Computed values

- monoclinic LaY7O12 (C2/c, monoclinic): HSE formation energy -3.7 eV/atom
- hexagonal MgNbN2 (P63/mmc, hexagonal): r²SCAN formation energy -1.3 eV/atom
- monoclinic Mg31Ru32GeP32 (Cm, monoclinic): GGA-PBEsol formation energy -0.7 eV/atom
- hexagonal MnCo7 (P-6m2, hexagonal): r²SCAN formation energy 0.1 eV/atom
- monoclinic TlAsSe3 (P21, monoclinic): HSE06+D3 formation energy -0.2 eV/atom
- Aurivillius-phase SrBi2Ta2O9 (Cmc21, orthorhombic): r2SCAN+rVV10 formation energy -2.7 eV/atom
- tetragonal Rb3Ta(O2)4 (I-42m, tetragonal): r²SCAN formation energy -1.6 eV/atom
- tetragonal Ta8Mn (I4/mmm, tetragonal): r²SCAN formation energy 0.0 eV/atom
- orthorhombic K2Zn3Se4 (Ibam, orthorhombic): r²SCAN formation energy -1.1 eV/atom
- cubic Mn2VGe (F-43m, cubic): r²SCAN formation energy -0.2 eV/atom
- orthorhombic ThNi (Pnma, orthorhombic): r²SCAN formation energy -0.4 eV/atom
- orthorhombic BiCu3S4 (Pmn21, orthorhombic): r²SCAN formation energy -0.3 eV/atom
- Fe2WO6 (P42/mnm): r2SCAN+U formation energy -1.9 eV/atom
- orthorhombic Mn5Co6Ge (Immm, orthorhombic): r²SCAN formation energy -0.2 eV/atom
- triclinic Ca4HfN4 (P-1, triclinic): r²SCAN formation energy -1.4 eV/atom
- orthorhombic Zr2Ni3Rh3 (Pmmm, orthorhombic): r²SCAN formation energy -0.6 eV/atom
- Pb16AuTi15O48 (I4mm): r²SCAN formation energy -2.4 eV/atom
- trigonal Zr6ON2 (P-31m, trigonal): r²SCAN formation energy -1.6 eV/atom
- Fe5Al6 (Immm): r²SCAN formation energy -0.2 eV/atom
- rhombohedral CdUO4: r²SCAN formation energy -2.6 eV/atom
- monoclinic WTe4Cl6 (C2/c, monoclinic): r2SCAN+rVV10 formation energy -0.7 eV/atom
- In2Ge2O7 (Fd-3m): r2SCAN+rVV10 formation energy -1.9 eV/atom
- trigonal PrIrBr (P-3m1, trigonal): r2SCAN+rVV10 formation energy -1.4 eV/atom
- monoclinic Zr2NiCu (P21/m, monoclinic): r²SCAN formation energy -0.3 eV/atom